First-principles data

Within r2SCAN, Zn6P3I2Br (P31m) is found to have an alloy formation enthalpy from the P3m1 parent compounds Zn$_{2}$PI and Zn$_{2}$PBr of -2.947 meV/atom.